DFT results

the reaction Al(CH3)3* + ScI3* → Al(CH3)3I* + ScI2* on Al/Sc-terminated Al3Sc(111)
functional: harmonic transition-state theory on optB88-vdW//rev-vdW-DF2
remark: the same calculation in rev-vdW-DF2 missed its lab check on barriers; an adsorbate has partly split; the saddle is only one stage's, and another may be higher; a lower minimum than the products' lies just after the saddle; DFT didn't follow the whole path
lg(k_rev/s⁻¹) at 300 °C, site-normalised, unit coverages: 13.1

Al(CH3CH(CH2)CH3)2 adsorbed on Al-terminated θ-CuAl2(001)
functional: rev-vdW-DF2
Bader charge on the adsorbate (net): 0.26 e
work function shift on adsorption at 1 adsorbate per 1.46 nm²: 0.13 eV
highest harmonic vibrational frequency of the adsorbate: 2986 cm^-1

amorphous InGaZnO_x (In/Ga/Zn molar ratio 1/3/6), O atom (bonded to 2 In, 1 Ga and 1 Zn; 3.51 Å from the defect) at an O vacancy (charge +2; the missing O was bonded to 1 Ga and 3 Zn; nearest metals Zn at 2.1 Å, Zn at 2.4 Å, Ga at 2.5 Å, Ga at 2.9 Å and Zn at 3.2 Å)
functional: HSE06 on r2SCAN geometries
remark: such values missed their lab check; a learned potential made the glass; the structure isn't a minimum in HSE06; includes a lasting rearrangement of the glass
¹⁷O quadrupole coupling C_Q (eQV_zz/h): -2.23 MHz

CH3NH2 on the Sc/Si-terminated ScSi(010) surface (c < a < b setting)
functional: optB88-vdW//rev-vdW-DF2
remark: the same calculation in rev-vdW-DF2 missed its lab check on binding energies; the program warned about an electronic state
harmonic-oscillator adsorption free energy at 10 Pa, 200 °C: -0.02 eV
harmonic-oscillator adsorption free energy at 10 Pa, 300 °C: 0.21 eV
harmonic-oscillator adsorption free energy at 10 Pa, 400 °C: 0.44 eV

La-doped wurtzite GaN with La on 16.7% of cation sites, (0001) film at 0% biaxial strain, one quasi-random Ga40La8N48 cell
functional: r2SCAN+rVV10
V/N_cation: 25.33 Å^3
c/a ratio: 1.609
mean internal coordinate u: 0.3801
mean in-plane stress (tensile positive): 0.0 GPa

Au (space group Fm-3m, #225), free-standing [111] nanowire (d = 0.56 nm), 10 atoms per repeat, 300 K, current along the wire
functional: PBEsol on rescaled r2SCAN geometries
remark: not checked against measurements; partly reconstructed from the ideal cut
Sharvin conductance: 3.00 G₀
G_ballistic/A: 0.966 ×10¹⁵ S/m²
ballistic conductance per unit area relative to bulk: 1.13
conductivity relative to bulk at the same constant relaxation time: 0.989

the aqueous reaction CH3COOH + Ta(O)(OH)2(OTa(O)(OH)2) → Ta(O)(OH)2(OC(O)(CH3)) + Ta(O)(OH)3, undissociated molecules at 1 mol/L in pure water, no explicit solvent
functional: PBE0-D3(BJ)/SMD//B3LYP-D4
remark: checked against only a few measurements
free-energy change ΔG from reactants to products at 25 °C: 28.1 kJ/mol

zinc-blende GaAs (space group F-43m), F on As's site, charge +1, spin 1/2, about Cs symmetry, nucleus: Ga with 4 As at 2.45 to 2.46 Å, 4.04 Å from the atom with the most spin, mean of 2 alike
functional: DFT-HSE06
remark: this charge is never the stable one; the isotropic part lacks core polarization
smallest-magnitude principal value of the ⁶⁹Ga hyperfine tensor: 90.5 MHz
⁶⁹Ga A-tensor eigenvalue of intermediate magnitude: 92.3 MHz
largest-magnitude principal value of the ⁶⁹Ga hyperfine tensor: 108 MHz

aqueous conversion of [Hf(H3SiO4)(OH)3(H2O)2] (distorted octahedral, singlet, ligand bound by 1 O, protonated at O ×3) to [Hf(H3SiO4)(OH)3(H2O)] (trigonal bipyramidal, singlet, ligand bound by 1 O, protonated at O ×3), balanced by liquid water; ligand, in any protonation state: silicate
functional: ωB97M-V/SMD//B3LYP-D4 with no outer waters
remark: not checked against measurements
standard ΔG at 25 °C: 11.7 kJ/mol

gaseous Fe(allyl)2⁻, quartet, anion of: bis(allyl)iron
functional: B2GP-PLYP-D3(BJ)//ωB97X-D3(BJ)
remark: a ground state's spin is unsure
electronic energy of the doublet relative to the quartet: -0.04 eV

Cl-terminated Si0.5Ge0.5(100)-(2×1) with one Cl per dimer atom, etch step (*Ge)SiCl3 → *GeCl + SiCl2(g) (SiCl2 leaving; once the site has reacted with 2 HCl), at the Si that starts bonded to Cl at 2.03, Cl at 2.03, Cl at 2.04 and Ge at 2.43 Å, whose 2.03 Å bond breaks, whose 2.43 Å bond breaks, 1.22 nm² cell
functional: transition-state theory on HSE06-D3(BJ)//r2SCAN+rVV10
remark: r2SCAN+rVV10 missed its lab check on barriers; includes the strain of a crowded layer; one random arrangement of the alloy
decadic logarithm of the rate coefficient in s⁻¹ for passage over the barrier at 25 °C: -20.1
decadic logarithm of the rate coefficient in s⁻¹ for passage over the barrier at 250 °C: -5.5
decadic logarithm of the rate coefficient in s⁻¹ for passage over the barrier at 600 °C: 2.2

amorphous Al2O3 with 7.2 OH per 100 Å² of surface, reaction W(CO)6 → W(CO)5* + CO, 1.11 nm² cell
functional: r2SCAN+rVV10
remark: one patch of a glass that a learned potential made; other bonds change too; the slab has a lower form
W–O separation at the saddle point for the bond that forms: 2.59 angstrom
W–C separation at the saddle point for the bond that breaks: 2.64 angstrom
lower bound on the imaginary frequency along the reaction coordinate at the transition state: 124 cm^-1
zero-point energy correction to the transition-state energy relative to the separated reactants: 0.00 eV

amorphous In-Ga-Zn oxide (In:Ga:Zn = 1:1:4), O atom (bonded to 1 In and 3 Zn at 1.95 to 2.27 Å), defect-free, quenched sample 1
functional: HSE06 on r2SCAN geometries
remark: such values missed their lab check; a learned potential made the glass
¹⁷O quadrupole coupling C_Q (eQV_zz/h): -2.07 MHz

4H-SiC (space group P63mc), interstitial F next to interstitial O, 4H polytype, charge 0, spin 1/2, about Cs symmetry, nucleus: Si with 4 C at 1.85 to 1.89 Å, 1.85 Å from the atom with the most spin, mean of 2 alike
functional: PBEsol on HSE06 geometries
remark: this charge is never the stable one
net spin within the atom's Voronoi cell: 0.012 electrons

GaP (space group F-43m, #216), substitutional Tl on the Ga site at the (111) intrinsic stacking fault, charge 0
functional: HSE06 on r2SCAN geometries (VASP)
remark: not checked against measurements
segregation energy at the site closest to the fault plane (negative = bound): -0.037 eV

amorphous InGaZnO_x (In/Ga/Zn molar ratio 5/1/3), In atom (with a share of the trapped electrons; neighbours O at 2.17, 2.19 and 2.27 Å; nearest metal Zn at 2.76 Å; 1.35 Å from the defect) at an O vacancy (charge 0; the missing O was bonded to 2 In and 2 Zn; nearest metals In at 1.4 Å, Zn at 1.8 Å, Zn at 2.6 Å, In at 2.6 Å and Zn at 3.1 Å)
functional: DFT-r2SCAN
remark: a learned potential made the glass
change in s-orbital occupation in the atomic sphere relative to the same atom in the defect-free structure: 0.19

clean Ru(0001), reaction [C5HF6O2]* + Hf(NMe2)4 → NMe2* + [C5HF6O2]Hf(NMe2)3* (Hf(NMe2)4 = tetrakis(dimethylamido)hafnium) at a full inhibitor layer of hexafluoroacetylacetone (enol) (bound by Hhfac → C5HO2F6* + ½ H2; 2.5 per nm²), 1.57 nm² cell
functional: rev-vdW-DF2//r2SCAN+rVV10
remark: not checked against measurements; from a constrained structure, not a true saddle
transition-state level, with the zero of energy at the separated reactants: 2.41 eV
ETS − EIS, with the adsorbed state as initial state (IS): 3.14 eV

electron-induced dipolar dissociation of gaseous InH(OH2) into H⁻ and In(OH2)⁺
functional: CCSD(T)//ωB97X-D3(BJ)
remark: not checked against measurements
thermodynamic threshold energy at 0 K: 6.90 eV

gas-phase reaction PH2(vinyl) → PH3 + C2H2
functional: r2SCAN-D4//PBE0-D3(BJ)
remark: not checked against measurements
one-step activation enthalpy at 298 K: 305.8 kJ/mol

InP (space group F-43m), Te on P's site at the coherent twin boundary on (111), a rotation twin, charge +1
functional: r2SCAN (VASP)
remark: not checked against measurements; uncertain by about 0.005 eV from the potential step across the fault
dopant segregation energy at the site closest to the fault plane, taken from the side of the polar fault with the lower dopant energy, negative values meaning segregation is favored: -0.007 eV

one Nb atom on free-standing monolayer 1H-MoS2 with a vacancy of one Mo and three of its S neighbours (cut from the upper face)
functional: r2SCAN+rVV10
remark: not checked against measurements; a trap on the path costs more to leave; from below, a trap on the path costs more to leave; leaving the opening costs more
penetration barrier from above, relative to the landing site: 1.39 eV
penetration barrier from below, relative to the landing site: 0.08 eV

hydrogenated amorphous silicon carbide (SiC:H) with 42% H (modelled as Si40C44H60), one CO2 molecule
functional: rev-vdW-DF2 on r2SCAN+rVV10 geometries
remark: not checked against measurements; the glass is a bond-switching model; for the intact gas, which may also react with the glass; in some cells the barrier is only a lower bound for its path
median permeation activation energy EP (5 cells, maximum along the most favorable pathway through the glass, measured from the free gas): 1.90 eV
median percolation barrier for diffusion through 5 glass cells, each measured from its deepest site: 1.69 eV

TiN, vacancy–oxygen complex (v_N–O_N), in the lowest form on its migration path
functional: DFT-PBEsol
remark: a rival form or path lies close; not checked against measurements
defect relaxation volume: 0.3 Å^3

free-standing (110) film of 10 cation layers cut from zinc blende (F-43m) AlN, indexed on a 4.4 × 4.4 × 4.4 Å cell, bare
functional: LDA on r2SCAN+rVV10 geometries
remark: not checked against measurements
surface energy per unit area (mean of both faces): 2.59 J/m^2
E_rel (ref. bulk WZ, P63mc): 481.1 meV per cation
energy of the crystal that it was cut from relative to the bulk wurtzite (P63mc) phase: 45.3 meV per cation
abs(E_vac(top face) − E_vac(bottom face)): 0.00 eV